DFT results

With PET-OMAD-S (machine-learned potential), we obtain for ordered Mg0.25Zn0.5Hg0.25Se in C2 a volume per atom of 25 A^3/atom. Calculations on Sr2PdCd in P4/mmm with PET-MAD-S 1.6 (machine-learned potential) yield an E_f of -0.5 eV/atom. Calculations on HgSnSeTe in P6_3mc with r2SCAN+rVV10 yield a volume per atom of 33 A^3/atom. With DFT (LDA), we obtain for Co4CuRhAl2 in Cmmm (remark: doubtful: it includes the strain energy of another functional's geometry) an E_f of -0.2 eV/atom. Calculations on MnRuCl6 in C2/m with r2SCAN+rVV10 yield a volume per atom of 23 A^3/atom. With rev-vdW-DF2, we obtain for MnOsSe2 in P-4m2 a magnetization M of 0.5 μB/atom. With DFT-r2SCAN, we obtain for MnNiSn in P6_3/mmc a DOS within ~0.2 eV of E_F of 0.565 states/eV per atom, a spin polarisation in the vicinity of the Fermi level of -49.34 %, a Hill shear modulus of 36.33 GPa, an E_VRH of 98.02 GPa, an elastic stiffness constant C11 of 184.7 GPa and an elastic stiffness constant C12 of 137.9 GPa. With r2SCAN+rVV10, we obtain for ordered W0.5Mo0.5Se0.25Te1.75 in Cm an electron effective mass m* of 0.67 m_0. Calculations on Cr2AuN in Pmmn with DFT-PBEsol (remark: not the ground state; doubtful) yield an E_f of -0.3 eV/atom. Calculations on LaTlInSbSe4 in P2/m with RPA@r2SCAN yield an E_f of -0.9 eV/atom. With SOGGA, we obtain for PtCo5Al6 in Cmmm (at 8 GPa) a volume per atom of 11 A^3/atom. With HSE06+D3, we obtain for CS2 in Cmce an electron effective mass m* of 1.42 m_0. With DFT-r2SCAN, we obtain for Mg3Ni2PdGa3 in P-6 (+2% axial strain in the [11-20] direction) a DOS within ~0.2 eV of E_F of 0.437 states/eV per atom and a σ_uniaxial (tensile > 0) of 2.528 GPa. Calculations on Cr2HfTaC2N2 in C2/m with DFT-r2SCAN yield a magnetization M of 0.6 μB/atom. With MACE-MPA-0 (machine-learned potential), we obtain for cesium hexabromoplatinate in Fm-3m (using the Cs2NpBr6 cell parameters) a Hill shear modulus of 4.20 GPa, an E_VRH of 10.09 GPa, an elastic stiffness constant C11 of 11.45 GPa, an elastic stiffness constant C12 of 2.71 GPa, an elastic stiffness constant C44 of 4.09 GPa and an isotropic Poisson ratio (VRH) of 0.201. Calculations on L12 trinickel aluminide (+1% isotropic strain within the (001) plane) with AM05 yield a magnetization M of 0.2 μB/atom. In the lab, unstrained Ni3Al (L12, Pm-3m) shows a saturation moment per atom of 0.0575 μB. Calculations on Ti3PtO in Pm-3m with DFT-r2SCAN yield a volume per atom of 14 A^3/atom. With DFT-r2SCAN, we obtain for V11Mo in Immm (+1.5% axial strain in the [010] direction) a DOS within ~0.4 eV of E_F of 1.484 states/eV per atom, a strain energy per atom of 1.762 meV/atom and a σ_uniaxial (tensile > 0) of 2.818 GPa. With DFT (LDA), we obtain for ZrPo in P6_3/mmc (remark: without LO-TO splitting) a highest Γ-point phonon frequency of 175 cm-1. Calculations on Na2BeGeSb2 in P3m1 with DFT-r2SCAN yield a volume per atom of 26 A^3/atom. Calculations on TiRhCoGe in R3m ((0001) plane strained biaxially by +1.6%, remaining dimensions unchanged) with DFT-HSE06 yield a largest on-site spin moment of 1.793 μB. With DFT (LDA), we obtain for VTaCTe2 in P3m1 a DOS within ~0.2 eV of E_F of 0.391 states/eV per atom. With DFT-HSE06, we obtain for NaFeO6I in P312 (at 5 GPa) a calculated electronic band gap of 2.9 eV. With DFT-PBEsol, we obtain for NiCoAl2 in P4/mmm a DOS within ~0.2 eV of E_F of 0.616 states/eV per atom, a mean magnitude of the group velocity on the Fermi surface of 4.025 10⁵ m/s, a spin polarisation in the vicinity of the Fermi level of -1.58 % and a largest on-site spin moment of 0.341 μB.